Simulation summary

SnBa2O2Se2 (space group I4/mmm, #139) was studied in r2SCAN, where its E(VB) − E(VB−1) equals 0.00 eV.